Calculated properties

We ran LDA on r2SCAN+rVV10 geometries on an unsupported (001) nanosheet comprising 6 cationic layers of orthorhombic Pca21-Hf$_{0.5}$Zr$_{0.5}$O$_2$ (polar axis c, Hf and Zr in alternate planes, at +1.5% biaxial strain, with 1 × (OH⁻ added on the positive face and H⁺ added on the negative face) per 27 Å² cell) (remark: not checked against measurements) and found that its surface formation energy (mean of both faces, relative to the equally strained crystal and free H2O at 0 K) is 1.27 J m-2, its energy relative to the bulk monoclinic (P21/c) phase without strain and free H2O at 0 K is 449.9 meV per cation and its relative energy of the identically strained bulk counterpart (unstrained monoclinic P21/c bulk taken as zero) is 89.4 meV per cation.
We ran r2SCAN+rVV10 on a free-standing (11-20) film of 3 cation layers cut from hexagonal (P-3m1) La2O3 (hkl relative to a 3.9 Å × 3.9 Å × 6.1 Å cell, unpassivated) (remark: not checked against measurements) and found that its surface formation energy (mean of both faces) is 1.28 J m-2, its energy relative to the bulk hexagonal (P-3m1) phase is 1103.7 meV per cation and its absolute difference in E$_{vac}$ between the top and bottom surfaces is 0.01 eV.
We ran PBEsol on r2SCAN+rVV10 geometries on a free-standing (112) film of 6 cation layers cut from tetragonal (P42/nmc) ZrO2 (indexed on a 3.6 × 3.6 × 5.2 Å cell, bare, held to its symmetry) (remark: not checked against measurements; keeps its phase only while its symmetry is held) and found that its surface formation energy (mean of both faces) is 1.57 J m-2, its energy above the bulk monoclinic (P21/c) polymorph is 681.5 meV per cation and its absolute difference in E$_{vac}$ between the top and bottom surfaces is 0.00 eV.
We ran r2SCAN+rVV10//rev-vdW-DF2 on the (011) surface of ZrSi2 [Cmcm] (outer planes as cut: Zr/Si2/Zr/Si at depths of 0.0/0.5/1.0/1.2 Å, axes: 3.7 × 14.8 × 3.7 Å) (remark: not checked against measurements) and found that its surface formation energy (at mid-range chemical potentials) is 2.03 J m-2.
We ran LDA on r2SCAN+rVV10 geometries on a freestanding (0001)-oriented α-Al$_2$O$_3$ (corundum structure, R$\bar{3}$c) film 8 cation layers thick (planes indexed using lattice constants 4.8, 4.8, 13.0 Å, surface oxygen replaced by NH, 1 on each face of the 20 Å² cell) (remark: not checked against measurements) and found that its surface formation energy (mean of both faces, relative to the crystal and free NH3 and H2O at 0 K) is 3.15 J m-2, its energy relative to the bulk α (corundum, R-3c) phase and free NH3 and H2O at 0 K is 480.6 meV per cation and its surface functionalization energy per O replaced by NH (from the bare film, reactant NH$_3$, byproduct H$_2$O, negative if downhill) is 1.374 eV.
We ran PBEsol on r2SCAN+rVV10 geometries on I41/amd TiO$_2$ (anatase) as a freestanding (112) slab 3 cation layers thick (no adsorbates) (remark: not checked against measurements) and found that its surface formation energy (mean of both faces) is 0.84 J m-2 and its absolute difference in E$_{vac}$ between the top and bottom surfaces is 0.00 eV.
We ran r2SCAN on r2SCAN+rVV10 geometries on an unsupported (110) nanosheet comprising 8 cationic layers of orthorhombic Pca21-HfO$_2$ (c as the polar axis, uptake of 3 HCl per surface in a 36 Å² cell) (remark: not checked against measurements) and found that its surface formation energy (mean of both faces, relative to the crystal and free HCl at 0 K) is -0.23 J m-2, its ΔE vs. bulk m-phase (P21/c) and free HCl at 0 K is -4.2 meV per cation, its energy of the parent bulk crystal relative to the bulk monoclinic (P21/c) phase is 61.7 meV per cation and its adsorption energy per HCl relative to the bare film (negative if favorable) is -1.559 eV.
When a free-standing (10-10) film of 6 cation layers cut from wurtzite (P63mc) GaN (2×1 cell, with 2 HCl taken up on each face per 33 Å² cell) is calculated with r2SCAN on r2SCAN+rVV10 geometries (remark: not checked against measurements), the surface formation energy (mean of both faces, relative to the crystal and free HCl at 0 K) is -0.91 J m-2, the formation energy from bulk wurtzite (P63mc) and free HCl molecules at 0 K is -156.8 meV per cation and the adsorption energy per HCl relative to the bare film (negative if favorable) is -2.875 eV.
When an unsupported (100) nanosheet of 8 cation layers taken from cubic rock-salt MgO (Fm-3m) (double-sided adsorption, 2 HCl per side per (2×2) cell of 35 Å²) is calculated with r2SCAN+rVV10 (remark: not checked against measurements), the surface formation energy (mean of both faces, relative to the crystal and free HCl at 0 K) is 0.42 J m-2, the energy relative to the bulk rock salt (Fm-3m) phase and free HCl at 0 K is 57.3 meV per cation and the adsorption energy per HCl relative to the bare film (negative if favorable) is -0.946 eV.
We ran PBEsol on r2SCAN+rVV10 geometries on a freestanding (11$\bar{2}$0)-oriented film of wurtzite AlN (P63mc, 3 cation layers thick) (no adsorbates) (remark: not checked against measurements) and found that its surface formation energy (mean of both faces) is 2.52 J m-2, its energy difference ΔE relative to the bulk P63mc wurtzite polymorph is 1401.3 meV per cation and its absolute difference in E$_{vac}$ between the top and bottom surfaces is 0.00 eV.
We ran optB88-vdW//rev-vdW-DF2 on the (1 0 2) facet of orthorhombic nickel monosilicide (NiSi) [#62] (outer planes as cut: Ni/Si/Ni/Ni at depths of 0.0/0.1/0.6/1.3 Å, axes: 5.2 × 3.4 × 5.6 Å) (remark: not checked against measurements) and found that its surface formation energy (at mid-range chemical potentials) is 2.69 J m-2.
When the (2 1 1) facet of tetragonal diplatinum silicide (Pt$_2$Si) [#139] (outer planes as cut: Pt/Pt/Si/Pt at depths of 0.0/0.8/1.3/1.7 Å, axes: 4.0 × 4.0 × 6.0 Å) is calculated with r2SCAN+rVV10//rev-vdW-DF2 (remark: not checked against measurements), the surface formation energy (at mid-range chemical potentials) is 2.37 J m-2.
When the (1 3 2) facet of nickel disilicide (NiSi$_2$) (fluorite structure, unreconstructed, vicinal to (111), terraces terminated by a complete Si-Ni-Si trilayer, third most stable edge termination in PBEsol at mid-range chemical potentials, lowest-coordinated atom 4-fold Ni, Si deficit of 1 per period relative to bulk plus terraces) is calculated with r2SCAN+rVV10 on rescaled PBEsol geometries (remark: not checked against measurements), the surface formation energy (chemical potentials midway between the pure elements' limits) is 1.66 J m-2.
When the (1 0 0) facet of orthorhombic titanium monosilicide (TiSi) [#62] (outer planes as cut: Si/Ti/Ti/Si at depths of 0.0/0.9/1.8/2.7 Å, axes: 6.5 × 3.6 × 5.0 Å) is calculated with optB88-vdW//rev-vdW-DF2 (remark: not checked against measurements), the surface formation energy is 2.62 J m-2.
We ran r2SCAN on r2SCAN+rVV10 geometries on C2/m β-Ga$_2$O$_3$ as a free-standing (100) film of 6 cation layers (2×1 slab supercell, top and bottom each binding 1 H$_2$O per 35 Å² cell, (hkl) in the 12.2 × 3.0 × 5.8 Å setting) (remark: the same calculation in r2SCAN+rVV10 missed its lab check) and found that its surface formation energy (mean of both faces, relative to the crystal and free H2O at 0 K) is 0.37 J m-2 and its adsorption energy per H$_2$O relative to the bare film (negative if favorable) is -0.662 eV.
We ran one-shot HSE06 on r2SCAN+rVV10 orbitals and geometries on a freestanding (10$\bar{1}$0)-oriented film of wurtzite ZnO (P63mc, 6 cation layers thick) (2×1 cell, with 1 × (3 O replaced by 2 N) on each face per 34 Å² cell) (remark: not checked against measurements) and found that its surface formation energy (mean of both faces, relative to the crystal and free NH3 and H2O at 0 K) is 2.96 J m-2, its energy relative to the bulk wurtzite (P63mc) phase and free NH3 and H2O at 0 K is 517.6 meV per cation, its reaction energy ΔE of the bare slab with NH$_3$, giving off H$_2$O, per 3 O removed and 2 N incorporated (ΔE < 0 favourable) is 4.096 eV and its IP − IP_bare (each from the bulk valence band edge and averaged over both faces) is -0.58 eV.
When the (10$\bar{1}$3) facet of hexagonal vanadium disilicide (VSi$_2$) [#180] (outer planes as cut: Si2/Si/V2/Si at depths of 0.0/0.3/0.6/1.0 Å) is calculated with RPBE//rev-vdW-DF2 (remark: not checked against measurements), the surface formation energy (at mid-range chemical potentials) is 2.06 J m-2.
We ran RPBE//rev-vdW-DF2 on the (2 1 3) facet of tetragonal tantalum trialuminide (Al$_3$Ta) [#139] (outer planes as cut: Al/Ta/Al/Al at depths of 0.0/0.4/0.7/1.1 Å, axes: 3.8 × 3.8 × 8.6 Å) (remark: not checked against measurements) and found that its surface formation energy (at mid-range chemical potentials) is 1.86 J m-2.
When the (1 1 2) facet of tetragonal zirconium trialuminide (ZrAl$_3$) [#139] (outer planes as cut: Al2/AlZr/Al2/AlZr at depths of 0.0/0.7/1.3/2.0 Å, axes: 4.0 × 4.0 × 17.3 Å) is calculated with r2SCAN+rVV10//rev-vdW-DF2 (remark: not checked against measurements), the surface formation energy (at mid-range chemical potentials) is 1.73 J m-2.
When the (110) surface of MoSi2 (C11b structure, unreconstructed) is calculated with r2SCAN+rVV10 on rescaled PBEsol geometries (remark: not checked against measurements), the surface formation energy is 2.57 J m-2.
We ran r2SCAN+rVV10//rev-vdW-DF2 on the (1 1 1) orthorhombic Rh$_2$Si surface [#62] (outer planes as cut: Si/Rh/Rh/Rh at depths of 0.0/0.6/0.8/1.0 Å, axes: 5.5 × 3.9 × 7.4 Å) (remark: not checked against measurements) and found that its surface formation energy (at mid-range chemical potentials) is 2.95 J m-2.
When the (0 1 1) facet of orthorhombic rhodium silicide (RhSi) [#62] (outer planes as cut: Si2/Rh2/Rh2/Si2 at depths of 0.0/0.7/1.0/1.7 Å, axes: 5.6 × 3.1 × 6.4 Å) is calculated with r2SCAN+rVV10//rev-vdW-DF2 (remark: not checked against measurements), the surface formation energy is 1.87 J m-2.